Q: What does r2SCAN meta-GGA give for a Mg2Y2Cu(100) slab (space group Ibam, No. 72) (thickness t = 9.5 Å)?
A: The mean distance to the closest neighbouring atom is 2.801 angstrom, the z_max − z_min of the slab's atomic positions is 8.325 angstrom and the shortest nearest-neighbor distance is 2.570 angstrom.

Task: estimate the r2SCAN meta-GGA result for a Hf2TiSi2(100) slab (space group P4/mbm, No. 127) (thickness t = 10.1 Å).
Answer: mean distance to the closest neighbouring atom 2.569 angstrom, z_max − z_min of the slab's atomic positions 8.913 angstrom and shortest nearest-neighbor distance 2.404 angstrom

Task: estimate the r2SCAN meta-GGA result for a TaMo(110) slab (space group I4/mmm, No. 139) (thickness t = 14.4 Å).
Answer: mean distance to the closest neighbouring atom 2.712 angstrom, z_max − z_min of the slab's atomic positions 12.65 angstrom and shortest nearest-neighbor distance 2.558 angstrom

Q: What does r2SCAN meta-GGA give for the (010) surface of Ti5TaN6 (space group C2/m) (9.0 Å film)?
A: The mean distance to the closest neighbouring atom is 2.047 angstrom, the z_max − z_min of the slab's atomic positions is 7.467 angstrom and the shortest nearest-neighbor distance is 1.988 angstrom.

Task: estimate the r2SCAN meta-GGA result for a SrMg3La2(110) slab (space group P4/mmm, No. 123) (thickness t = 5.6 Å).
Answer: mean distance to the closest neighbouring atom 3.266 angstrom, z_max − z_min of the slab's atomic positions 4.037 angstrom and shortest nearest-neighbor distance 3.174 angstrom

Q: What does r2SCAN meta-GGA give for the (101) surface of RuNi8 (space group I4/mmm) (12.7 Å film)?
A: The mean distance to the closest neighbouring atom is 2.429 angstrom, the z_max − z_min of the slab's atomic positions is 11.48 angstrom and the shortest nearest-neighbor distance is 2.369 angstrom.

Q: What does r2SCAN meta-GGA give for the (010) surface of AgAl3 (space group Pmmn) (8.0 Å film)?
A: The mean distance to the closest neighbouring atom is 2.739 angstrom, the z_max − z_min of the slab's atomic positions is 6.179 angstrom and the shortest nearest-neighbor distance is 2.714 angstrom.

Q: What does r2SCAN meta-GGA give for the (100) surface of In2BiO5 (space group C2/c) (10.3 Å film)?
A: The mean distance to the closest neighbouring atom is 2.104 angstrom, the z_max − z_min of the slab's atomic positions is 9.002 angstrom and the shortest nearest-neighbor distance is 2.034 angstrom.

Q: What does r2SCAN meta-GGA give for a KNa2CrO4(100) slab (space group I-42m, No. 121) (thickness t = 8.6 Å)?
A: The mean distance to the closest neighbouring atom is 1.956 angstrom, the z_max − z_min of the slab's atomic positions is 7.629 angstrom and the shortest nearest-neighbor distance is 1.665 angstrom.

Task: estimate the DFT (PBEsol) result for a thin film exposing the (001) face of LaPtGa2 (~9 Å thick, indexed on the ordered crystal's axes, outermost Ga replaced by Al).
Answer: mean distance to the closest neighbouring atom 2.646 angstrom, height difference Δz between the highest and lowest atoms 6.696 angstrom and distance from a substituent to the closest unsubstituted atom of the slab 2.421 angstrom

Q: What does DFT (PBEsol) give for a TiRhP(10-10) slab (space group P-62m, No. 189) (thickness t = 5.4 Å)?
A: The mean distance to the closest neighbouring atom is 2.409 angstrom, the z_max − z_min of the slab's atomic positions is 3.993 angstrom and the shortest nearest-neighbor distance is 2.350 angstrom.

Q: What does DFT (PBEsol) give for a thin film exposing the (001) face of Au5Zn2Ga2 (~10 Å thick, indexed on the ordered crystal's axes, outermost Au replaced by Ag)?
A: The mean distance to the closest neighbouring atom is 2.562 angstrom, the height difference Δz between the highest and lowest atoms is 8.646 angstrom and the distance from a substituent to the closest unsubstituted atom of the slab is 2.573 angstrom.

Q: What does r²SCAN+D3(BJ) give for a nanosheet of BiSbSeTe2 (space group Cm, No. 8) (1L nanosheet)?
A: The mean distance to the closest neighbouring atom is 2.955 angstrom, the height difference Δz between the highest and lowest atoms is 7.398 angstrom, the cell parameter a is 4.233 angstrom and the lattice parameter b is 22.05 angstrom.

Task: estimate the r2SCAN meta-GGA result for an YCu2Si2(100) slab (space group I4/mmm, No. 139) (thickness t = 7.9 Å).
Answer: mean distance to the closest neighbouring atom 2.459 angstrom, z_max − z_min of the slab's atomic positions 6.209 angstrom and shortest nearest-neighbor distance 2.303 angstrom

Q: What does r2SCAN meta-GGA give for a rutile chromium dioxide(100) slab (space group P4_2/mnm, No. 136) (thickness t = 4.4 Å)?
A: The mean distance to the closest neighbouring atom is 1.801 angstrom, the z_max − z_min of the slab's atomic positions is 3.880 angstrom and the shortest nearest-neighbor distance is 1.795 angstrom.

Q: What does DFT (PBEsol) give for a ScAu8Ga2(100) slab (space group P-1, No. 2) (thickness t = 9.9 Å)?
A: The mean distance to the closest neighbouring atom is 2.641 angstrom, the z_max − z_min of the slab's atomic positions is 8.864 angstrom and the shortest nearest-neighbor distance is 2.548 angstrom.

Task: estimate the HSE06 hybrid DFT result for a RbScHgBr6(11-20) slab (space group P312, No. 149) (thickness t = 14.1 Å).
Answer: mean distance to the closest neighbouring atom 2.659 angstrom, z_max − z_min of the slab's atomic positions 14.04 angstrom and shortest nearest-neighbor distance 2.468 angstrom

Task: estimate the r2SCAN meta-GGA result for a V2Sn(110) slab (space group I4/mmm, No. 139) (thickness t = 6.9 Å).
Answer: mean distance to the closest neighbouring atom 2.526 angstrom, z_max − z_min of the slab's atomic positions 5.347 angstrom and shortest nearest-neighbor distance 2.398 angstrom

Q: What does r2SCAN meta-GGA give for a TaNi6Cu5(001) slab (space group P2/m, No. 10) (thickness t = 12.2 Å)?
A: The mean distance to the closest neighbouring atom is 2.452 angstrom, the z_max − z_min of the slab's atomic positions is 10.36 angstrom and the shortest nearest-neighbor distance is 2.435 angstrom.

Task: estimate the r2SCAN meta-GGA result for a NbMo4(100) slab (space group I4/m, No. 87) (thickness t = 10.6 Å).
Answer: mean distance to the closest neighbouring atom 2.657 angstrom, z_max − z_min of the slab's atomic positions 9.450 angstrom and shortest nearest-neighbor distance 2.547 angstrom

Task: estimate the r2SCAN meta-GGA result for a Ba3Pd2Ga2(100) slab (space group Immm, No. 71) (thickness t = 8.7 Å).
Answer: mean distance to the closest neighbouring atom 2.842 angstrom, z_max − z_min of the slab's atomic positions 7.214 angstrom and shortest nearest-neighbor distance 2.452 angstrom

Task: estimate the r²SCAN+D3(BJ) result for a nanosheet of Nb2TiSe6 (space group C2/m, No. 12) (2L).
Answer: mean distance to the closest neighbouring atom 2.571 angstrom, height difference Δz between the highest and lowest atoms 9.492 angstrom and average spacing between adjacent layers 6.179 angstrom

Task: estimate the r2SCAN meta-GGA result for a Sr2Ni3(100) slab (space group Immm, No. 71) (thickness t = 4.2 Å).
Answer: mean distance to the closest neighbouring atom 2.546 angstrom, z_max − z_min of the slab's atomic positions 2.784 angstrom and shortest nearest-neighbor distance 2.211 angstrom

Task: estimate the r2SCAN meta-GGA result for the (010) surface of Au4Al (space group Cmmm) (4.9 Å film).
Answer: mean distance to the closest neighbouring atom 2.609 angstrom, z_max − z_min of the slab's atomic positions 2.968 angstrom and shortest nearest-neighbor distance 2.606 angstrom